formula & symmetry & case & theory & computed minimum direct band gap [eV] & lab value \\
\hline
orthorhombic PN$_{2}$F$_{5}$ & Immm & - & DFT (LDA) & 6.682 & - \\
C6H5FN2 & P-1 & - & DSH & 6.375 & - \\
monoclinic AlSc$_{4}$SiNO$_{8}$ & P2$_{1}$/c & on the lattice of Y4AlSiNO8 & DFT-HSE06 & 5.112 & - \\
monoclinic strontium pyrotantalate (Sr$_{2}$Ta$_{2}$O$_{7}$) & C2/m & - & GW (G0W0@HSE06) & 6.950 & Sr2Ta2O7 (Cmcm): band gap = 4.5 eV \\